Calculated properties

ordered In₀.₂₅Ga₀.₂₅Al₀.₅N (No. 8), biaxial ε_∥ = -2%, (001) plane by PBE => computed band gap 1.61 eV